Computed values

With HSE12s, we obtain for ZnPtHfMg (F-43m) (ε$_{biax}$ = +1.5% in the (001) plane) (remark: without LO-TO splitting) a highest zone-center phonon frequency of 276 cm⁻¹.